Computed values

- monoclinic HfO2 (P21/c), carbon at an interstitial site, M_tot = 0 μ_B at q = +4, M_tot = 1 μ_B at q = +3, metastable state at q = +3: DD-r2SCAN (remark: one charge is never the lowest (negative U)) trap level E_t − E_v (3+/4+) 4.99 eV, trap depth E_c − E_t (3+/4+) 1.59 eV
- diamond cubic Si (Fd-3m), silver on a lattice site neighboring hydrogen at an interstitial site, spin magnetic moments of 1 and 0 μB in charge states -1 and -2, respectively: DFT-r2SCAN (remark: one charge would lose its carrier to a band; this level is far from its measurements; this method missed its lab check) trap level E_t − E_v (2-/-) 0.93 eV, trap depth E_c − E_t (2-/-) -0.16 eV